r2SCAN ΔSCF on r2SCAN+rVV10 geometries gives a C atom (bonded to H and 2 C, and to Mo of the surface; C-C 1.47 Å, C-surface Mo 2.25 Å; one of 2 alike) of intact adsorbed (benzene)(1,3-cyclohexadiene)ruthenium on bare Mo(110) (coverage 0.89 per nm²) (remark: its lab check passed, but had no case like this; partly dissociated, with a bond stretched by over 18%) a core-level C 1s binding energy (from the Fermi level, calibrated to one measured line) of 283.77 eV.
PBEsol on rescaled r2SCAN geometries predicts that interstitial B diffusion in Mo₃Al in Pm3̄n (remark: not checked against measurements) has a migration barrier for diffusion in three dimensions (without zero-point energy) of 0.58 eV and a migration barrier for diffusion in three dimensions (with zero-point energy from r2SCAN) of 0.54 eV.
r2SCAN predicts that an additional H atom in a-Cu₆₀Zr₄₀ (mean across supercells, equilibrium occupancy θ = 0.5 at the most stable site, ideal H₂ gas) (remark: this method missed its lab check on diffusion barriers; a learned potential made the glass) has a log10 of the gas pressure in bar (25 °C) of -23.1, a log10 of the gas pressure in bar (100 °C) of -17.1 and a log10 of the gas pressure in bar (400 °C) of -6.3.
r2SCAN predicts that a Ga atom (bonded to 5 O; 3.10 Å from the defect) at an O vacancy holding two H (charge +2; as one H on metal and a hydroxyl; the missing O was bonded to 1 In and 2 Ga; nearest metals Ga at 1.9 Å, In at 1.9 Å, Ga at 3.1 Å, Ga at 3.2 Å and Ga at 3.6 Å) in amorphous In-Ga-Zn oxide (In:Ga:Zn = 2:3:1) (remark: such values missed their lab check; a learned potential made the glass; includes a lasting rearrangement of the glass) has a quadrupole coupling C_Q of ⁷¹Ga of 14.8 MHz and a field-gradient asymmetry η of 0.56.
r2SCAN+rVV10 gives the band of the O-H stretch of hydrogen-bonded OH bonded to two Al (the higher in wavenumber of 2 such; one mode per cell) at the reacting site before the step O-H* + O-HfCl3* → (O)2HfCl2* + HCl (earlier: HfCl4 binds at O-H and loses Cl as HCl) on hydroxylated (0001) surface of α-Al₂O₃ at a bridging OH coverage of 15.3 nm⁻² (supercell cross-section 1.4 nm²) (remark: such values missed their lab check in r2SCAN+rVV10; rough for a hydrogen-bonded group) an anharmonic wavenumber (Morse estimate) of 3498 cm-1.
r2SCAN predicts that interstitial O diffusion in alpha-calcium fluoride (path: the lowest for long-range travel, charge 0) (remark: not checked against measurements) has a migration barrier of 0.34 eV.
harmonic transition-state theory on r2SCAN+rVV10//rev-vdW-DF2 predicts that the reaction Co(CH2CHCH2)(CO)3* → Co(CH2CHCH)(CO)3* + H* on Si-terminated CoSi2(111) precovered with 6.1 I per nm² (1.49 nm² cell) (remark: the same calculation in rev-vdW-DF2 missed its lab check on clean surfaces' barriers; the barrier may be far too high, as the path may not begin at the reactant's lowest pose; the layer rearranges into a higher form than its reference, and a lower one may exist; the search may have missed a lower arrangement of the layer; may be too fast, as any rise to the separated fragments isn't counted) has a log10 of the forward rate constant in s⁻¹ (200 °C) of 2.1, a log10 of the forward rate constant in s⁻¹ (300 °C) of 3.9, a log10 of the forward rate constant in s⁻¹ (400 °C) of 5.2 and a log10 of the reaction probability per collision from the gas (300 °C, if the layer doesn't block it) of -9.3.
one-shot HSE06 on r2SCAN+rVV10 orbitals and geometries predicts that a cubic ZrO₂ (111) slab model (space group P4̄3m, 5 cation layers, no substrate) (ε = -4.5% (in-plane biaxial), bare faces, constrained to its symmetry) (remark: not checked against measurements; keeps its phase only while its symmetry is held; the k-mesh can miss a band edge) has an electron affinity (from the bulk band edge, polarization's positive face) of 2.79 eV and an electron affinity (from the bulk band edge, polarization's negative face) of 2.43 eV.
binary-encounter-Bethe (BEB) theory on G0W0 levels//ωB97X-D3(BJ) gives gaseous SiMe3(CF3) (name: trimethyl(trifluoromethyl)silane) (remark: not checked against measurements) a total electron-impact ionization cross section at 12 eV of 0.0915 Å², a total electron-impact ionization cross section at 15 eV of 1.01 Å², a total electron-impact ionization cross section at 20 eV of 4.37 Å², a total electron-impact ionization cross section at 30 eV of 10.0 Å², a total electron-impact ionization cross section at 50 eV of 15.2 Å² and a total electron-impact ionization cross section at 70 eV of 16.7 Å².
rev-vdW-DF2 predicts that Ru(CO)₃* on Al/Ru-terminated RuAl(110) has a net Bader charge on the adsorbate of -2.13 e, a work function change on adsorption (one adsorbate per 1.01 nm²) of 0.64 eV and a highest harmonic wavenumber of the adsorbate of 1543 cm-1.
r2SCAN+rVV10 with HSE06 band edges gives F_Sb in ordered AlSb₀.₇₅As₀.₂₅ in P4̄3m (atomically ordered alloy, growth limit most favourable to defect formation, fluorine and antimony chemical potentials of -5.22 and -0.48 eV, respectively, measured from the elements) (remark: not checked against measurements) a formation energy with Fermi level at valence band top (charge +2) of 2.06 eV, a formation energy with Fermi level at valence band top (charge +1) of 2.50 eV, a formation energy with Fermi level at valence band top (charge 0) of 2.65 eV, a formation energy with Fermi level at valence band top (charge -1) of 4.10 eV, a formation energy with Fermi level at valence band top (charge -2) of 5.42 eV and a formation energy with Fermi level in mid gap of 2.65 eV.
optB88-vdW//rev-vdW-DF2 predicts that Co(tmeda)Cl2 adsorbed on Co/Si-terminated CoSi(100) precovered with 3.8 I per nm² (1.56 nm² cell, tmeda: tetramethylethylenediamine) (remark: the same calculation in rev-vdW-DF2 missed its lab check on clean surfaces; the search may have missed a lower arrangement of the layer) has an adsorption energy (negative if bound) of -2.69 eV.